DFT results

* 2H-MoTe2 (P63/mmc), +2% biaxial strain in the (0001) plane: r²SCAN+rVV10 lowest zone-center optical phonon frequency (negative if imaginary) 23.13 1/cm
* hexagonal niobium chromium aluminum carbide (NbCrAlC) (P$\bar{6}$m2, no. 187), +2.4% (11$\bar{2}$0) biaxial strain: AM05 density of states N(E) averaged over approximately E$_F$ ± 0.2 eV 0.723 states/eV per atom
* GeBiInTe4 (I-4m2): r²SCAN+rVV10 (remark: doubtful) density of states N(E) averaged over approximately E$_F$ ± 0.2 eV 0.341 states/eV per atom
* trigonal B$_8$P$_3$As$_2$Sb$_3$ (P3m1, no. 156): PET-MAD-S 1.6 (machine-learned potential) single-crystal elastic constant C44 89.59 GPa, Poisson's ratio (Voigt–Reuss–Hill average) 0.183, theoretical Vickers hardness (H$_v$, empirical model) 16.40 GPa, polycrystalline longitudinal elastic wave velocity v$_l$ 7.519 km/s, S-wave velocity of the polycrystalline material 4.684 km/s, Debye temperature from elastic constants 629.3 K
* trigonal zirconium molybdenum nitride (ZrMoN$_2$) (P$\bar{3}$m1, no. 164), +2% (11$\bar{2}$0) biaxial strain: PBE density of states N(E) averaged over approximately E$_F$ ± 0.2 eV 0.323 states/eV per atom, strain energy per atom 15.82 meV/atom, mean in-plane stress σ$_∥$ (positive = tensile) 11.54 GPa
* ferroelectric lithium metatantalate (R3c, no. 161): HSE06@PBE computed E$_g$ 5.7 eV [experimental value: band gap = 4.7 eV]
* monoclinic HfTaGe$_2$Si$_2$ (C2, no. 5): PBE density of states N(E) averaged over approximately E$_F$ ± 0.2 eV 0.284 states/eV per atom
* trigonal intermetallic ScTa$_3$Fe$_8$ (P3m1, no. 156), spin-paired calculation: WC (remark: doubtful: it includes the strain energy of another functional's geometry) energy relative to the ferromagnetically initialized state 56.11 meV per Fe atom
* trigonal tin silicide (SnSi$_5$) (P3m1, no. 156), -1.2% (0001) biaxial strain: GFN1-xTB (tight binding) (remark: without LO-TO splitting) highest phonon wavenumber at q = 0 (without LO–TO splitting) 472 1/cm
* In3GaS4 (I-42m): PET-MAD-S 1.6 (machine-learned potential) lowest zone-center optical phonon frequency (negative if imaginary) -44.90 1/cm
* trigonal sulphur (P3$_1$21, no. 152), +2.25% (0001) biaxial strain: PBE+D3 computed E$_g$ 2.2 eV [experimental value: unstrained S (orthorhombic, Fddd): band gap = 2.6 eV]
* tetragonal Ga$_2$Al$_2$B$_3$As$_7$ (I$\bar{4}$m2, no. 119), at p = 2.5 GPa: r²SCAN+rVV10 computed direct gap E$_g$,dir 0.854 eV